DFT results

[ωB97M-V/SMD//B3LYP-D4 with no outer waters] [MgCl(OH)(H₂O)₄](aq), singlet state, octahedral geometry: intrinsic atomic orbital charge on Mg = 1.63 e, intrinsic atomic orbital charge on the Cl ligand = -0.88 e, mean intrinsic atomic orbital charge per water ligand = 0.04 e, intrinsic atomic orbital charge on the hydroxide ligand = -0.90 e, intrinsic atomic orbital charge on the most positive H = 0.429 e
[ωB97M-V/SMD//B3LYP-D4 with no outer waters] [Mg(C₂H₃O₂)(H₂O)₅]+ (solvent: water), octahedral, singlet, ligand bound by 1 carboxyl O; ligand, in any protonation state: acetate: intrinsic atomic orbital charge on Mg = 1.65 e, intrinsic atomic orbital charge on the acetate ligand = -0.81 e, mean intrinsic atomic orbital charge per water ligand = 0.03 e, intrinsic atomic orbital charge on the most positive H = 0.434 e